First-principles data

Compound & Space group & System & Method & Remark & Result \\
\hline
TiNb₃CN₃ & #221 & neutral v_{N}, periodic cell with 32 atoms & HSE & - & density of states within about 0.4 eV of the Fermi level 0.350 states/eV per atom \\
ordered Sr₀.₂₅Ca₀.₇₅Au & #123 & neutral Caᵢ, periodic cell with 32 atoms & r2SCAN+SOC & - & density of states within about 0.4 eV of the Fermi level 0.551 states/eV per atom \\
ZrSn₃S₇Te & #156 & neutral Te_{Sn} (site 3 of 3), periodic cell with 36 atoms & rVV10 & - & density of states within about 0.4 eV of the Fermi level 0.247 states/eV per atom \\
Pt₃NiCuAl₇ & #38 & neutral Ni_{Pt} (next to 7 Al and 1 Ni), periodic cell with 24 atoms & WC & - & density of states within about 0.4 eV of the Fermi level 0.393 states/eV per atom \\
Ga6N5As & Cm & - & r2SCAN+SOC & - & density of states within about 0.4 eV of the Fermi level 0.035 states/eV per atom \\
HfTiMoSi₆ & #3 & - & HSE & - & density of states within about 0.4 eV of the Fermi level 0.220 states/eV per atom \\
MgAu₆ & #123 & Li_{Au} (8-fold site), 1 out of 24 & r²SCAN & - & density of states within about 0.4 eV of the Fermi level 0.264 states/eV per atom \\
Y₄CNS₂ & #164 & neutral v_{N}, periodic cell with 32 atoms & MN15-L & - & density of states within about 0.4 eV of the Fermi level 0.281 states/eV per atom \\
Ti₅Se₄ & #87 & N_{Se}, 1 out of 12 & r2SCAN+rVV10 & - & density of states within about 0.4 eV of the Fermi level 0.710 states/eV per atom \\
Nb₂Ni₂GeSi & #99 & - & vdW-DF-cx & - & density of states within about 0.4 eV of the Fermi level 0.708 states/eV per atom \\
A15 Ta₃Au & - & Ir_{Au}, 1 out of 8 & r2SCAN+SOC & - & density of states within about 0.4 eV of the Fermi level 0.964 states/eV per atom \\
HfTi3C2N2 & P4/mmm & Sn substituting for Ti (next to 4 C and 2 N), 1 in 12 & MS2 & - & density of states within about 0.4 eV of the Fermi level 0.284 states/eV per atom \\
Rh₅Si₃ & #55 & - & GGA-PBEsol & - & density of states within about 0.4 eV of the Fermi level 0.477 states/eV per atom \\
Ti3Mo3Ru7 & R3m & W substituting for Mo (next to 4 Mo and 12 Ru), 1 in 12 & r2SCAN+SOC & - & density of states within about 0.4 eV of the Fermi level 1.123 states/eV per atom \\
TiPt₈ & #139 & Li_{Pt} (next to 11 Pt and 1 Ti), 4.17% Li doping & rev-vdW-DF2 & - & density of states within about 0.4 eV of the Fermi level 0.757 states/eV per atom \\
SrPd₂Bi₂ & #2 & Sb_{Bi} (5-fold site), 1 out of 12 & HSE & - & density of states within about 0.4 eV of the Fermi level 0.380 states/eV per atom \\
CaMo₂O₄ & #63 & neutral v_{Ca}, periodic cell with 42 atoms & HSE & - & density of states within about 0.4 eV of the Fermi level 0.182 states/eV per atom \\
CrIr₃ & #221 & Au_{Ir}, 1 out of 24 & GGA-PBEsol & - & density of states within about 0.4 eV of the Fermi level 0.764 states/eV per atom; spin polarisation near the Fermi level 37.82 %; largest spin moment on one atom 1.831 μB \\
Y₃Co₂Al₉ & #12 & - & r²SCAN & - & density of states within about 0.4 eV of the Fermi level 0.390 states/eV per atom \\
BaMg6Zn4 & P-6m2 & Sn substituting for Zn (8-fold site), 1 in 12 & r2SCAN+SOC & - & density of states within about 0.4 eV of the Fermi level 0.357 states/eV per atom \\
La2Cu4GeSbP2 & I212121 & - & GGA-PBEsol & - & density of states within about 0.4 eV of the Fermi level 0.232 states/eV per atom; energy of mixing from La2Cu4GeSb3 and La2Cu4GeP3 in the P-4m2 structure 2.292 meV/atom \\
monoclinic BaBiO3 & C2/m & - & WC & - & density of states within about 0.4 eV of the Fermi level 0.079 states/eV per atom \\
Ir₂Cu₃Al₅ & #12 & neutral Irᵢ, periodic cell with 30 atoms & HSE & - & density of states within about 0.4 eV of the Fermi level 0.264 states/eV per atom \\
PtAl₄Si & #166 & neutral Al_{Si}, periodic cell with 24 atoms & v2-sregTM & doubtful & density of states within about 0.4 eV of the Fermi level 0.332 states/eV per atom \\
Ag₅Al₇ & #6 & - & r2SCAN+SOC & - & density of states within about 0.4 eV of the Fermi level 0.302 states/eV per atom \\
LaFe₂Ga₉ & #191 & - & WC & - & density of states within about 0.4 eV of the Fermi level 0.471 states/eV per atom \\
RhIn₂S₄ & #74 & P_{S} (next to 3 In and 1 Rh), 1 out of 16 & r²SCAN & - & density of states within about 0.4 eV of the Fermi level 0.245 states/eV per atom \\
Pd₂In₃ & #164 & - & r2SCAN+SOC & - & density of states within about 0.4 eV of the Fermi level 0.262 states/eV per atom \\
V₃SiC & #62 & - & HSE & - & density of states within about 0.4 eV of the Fermi level 0.416 states/eV per atom \\
SrPd₄Ag & #216 & Ba_{Sr}, 1 out of 4 & r2SCAN+SOC & - & density of states within about 0.4 eV of the Fermi level 0.587 states/eV per atom \\
VNi₆In & #123 & neutral Va_{In}, periodic cell with 32 atoms & HSE & - & density of states within about 0.4 eV of the Fermi level 0.538 states/eV per atom \\
Sc4SbTe4 & C2/m & neutral Te vacancy (5-fold site), 27-atom cell & M06-SX & - & density of states within about 0.4 eV of the Fermi level 0.280 states/eV per atom \\